DFT results

zero-bias MIM junction of FE Hf0.5Zr0.5O2(001) (Pca2_1) with Mo(110) on both sides, 8-cation-layer monodomain film, cation-ordered, sharp interfaces, bcc Mo electrodes strained to the film lattice, 1/2 excess O per terminal cation at the top interface, P referenced to cubic fluorite and directed away from the top electrode by r2SCAN+rVV10 (remark: not checked against measurements) -> electric field across the film thickness (negative when opposing the polarisation) -0.1 MV/cm
wurtzite-structured Ga0.67Sc0.33N(0001) thin film with titanium (0001) top and bottom electrodes shorted together, 8 cation monolayers, zigzag-chain minority-cation order, hcp Ti epitaxially strained to the film, single-domain state by r2SCAN+rVV10 (remark: not checked against measurements; an electrode reconstructed; an interface reacted) -> electric field across the film thickness (negative when opposing the polarisation) 3.2 MV/cm
a shorted capacitor of polar (Pca21) Hf0.5Zr0.5O2 (001) between W(110) electrodes, 8 cation planes thick, ordered alloy, bcc W strained to fit the film, abrupt single-domain model, polarization counted from cubic fluorite, with 1/2 O removed for each outermost cation at its top interface, polarized toward the top interface by LDA on r2SCAN+rVV10 geometries (remark: not checked against measurements) -> electric field across the film thickness (negative when opposing the polarisation) -2.4 MV/cm
Pt(111)/w-Al0.67Sc0.33N(0001)/Pt(111) capacitor in short circuit, 8 cation layers thick, ordered alloy with minority cations in zigzag chains, fcc Pt strained to match the film, abrupt interfaces, single domain by PBEsol on r2SCAN+rVV10 geometries (remark: not checked against measurements) -> electric field across the film thickness (negative when opposing the polarisation) 1.9 MV/cm
Ag(111)/w-GaN(0001)/Ag(111) capacitor in short circuit, 8 cation planes in the film, lattice mismatch taken up by straining the fcc silver, sharp-interface monodomain model by r2SCAN+rVV10 (remark: not checked against measurements) -> electric field across the film thickness (negative when opposing the polarisation) -4.8 MV/cm
a shorted capacitor of wurtzite Al0.75Sc0.25N (0001) between Mo(110) electrodes, 8 cation planes thick, ordered alloy with zigzag chains of the rarer cation, bcc Mo strained to fit the film, abrupt single-domain model by TASK on r2SCAN+rVV10 geometries (remark: not checked against measurements; the electrode is strained by up to 6.3%) -> electric field across the film thickness (negative when opposing the polarisation) 4.9 MV/cm
polar tetragonal (P4mm) BaTiO3(001) slab between the (001) faces of two short-circuited silver electrodes, 17 cation planes thick, ending in TiO2, fcc Ag strained to fit the film, abrupt single-domain model by LDA on r2SCAN+rVV10 geometries (remark: not checked against measurements; sensitive to the k-mesh; sensitive to spin; carriers spilled into the film in r2SCAN+rVV10, so barriers and fields reflect a pinned band edge, not the interface) -> electric field across the film thickness (negative when opposing the polarisation) -0.2 MV/cm
zero-bias MIM junction of FE Hf0.5Zr0.5O2(111) (Pca2_1) with Ru(0001) on both sides, film thickness 6 cation planes, ordered cation arrangement, misfit strain taken up by hcp Ru, sharp interfaces, no domain walls, P measured from cubic fluorite, F-rich upper interface (+1/2 per outermost cation), P toward the lower interface by RPBE on r2SCAN+rVV10 geometries (remark: not checked against measurements) -> electric field across the film thickness (negative when opposing the polarisation) 1.8 MV/cm
a shorted capacitor of polar (Pca21) HfO2 (001) between N-ended ZrN(111) electrodes, 8 cation planes thick, rock-salt ZrN strained to fit the film, abrupt single-domain model, polarization counted from cubic fluorite by PBEsol on r2SCAN+rVV10 geometries (remark: not checked against measurements; the electrode is strained by up to 6.9%; an electrode reconstructed) -> electric field across the film thickness (negative when opposing the polarisation) 6.4 MV/cm
short-circuited RuO2(101)/wz-GaN(0001)/RuO2(101) heterostructure with each electrode terminated by its O plane, 8-cation-layer single-domain film, rutile-type RuO2 coherently strained to it by r2SCAN+rVV10 (remark: not checked against measurements; the electrode is strained by up to 5.2%; an electrode reconstructed; an interface reacted) -> electric field across the film thickness (negative when opposing the polarisation) -4.4 MV/cm
a shorted capacitor of tetragonal (P4mm) PbTiO3 (001) between SrO-ended SrRuO3(001) electrodes, 17 cation planes thick, ending in TiO2, at -1% biaxial strain, cubic perovskite SrRuO3 strained to fit the film, abrupt single-domain model by LDA on r2SCAN+rVV10 geometries (remark: not checked against measurements; sensitive to spin; carriers spilled into the film in r2SCAN+rVV10, so barriers and fields reflect a pinned band edge, not the interface) -> electric field across the film thickness (negative when opposing the polarisation) -4.4 MV/cm
Pca2_1 HfO2(001) ferroelectric capacitor with RuAl(110) top and bottom electrodes in short circuit, t_FE = 8 cation layers, RuAl (CsCl type) strained to the FE, abrupt interfaces, single domain, P referenced to Fm-3m fluorite by RPBE on r2SCAN+rVV10 geometries (remark: not checked against measurements) -> electric field across the film thickness (negative when opposing the polarisation) 2.5 MV/cm